DFT results

Sr2Co2O5 (Ima2) / r2SCAN0 / elastic stiffness coefficient c33 217 GPa / elastic stiffness coefficient c44 58.8 GPa / elastic stiffness coefficient c66 68.7 GPa